formula & symmetry & method & result \\
\hline
ordered GaP0.875Sb0.125 & I-42m, no. 121 & DFT-r2SCAN & hole effective mass (harmonic mean over directions) 0.224 m_e \\
Cd5Hg2Te7 & R3m, no. 160 & DFT-HSE06 & volume per atom 35 Å³ per atom \\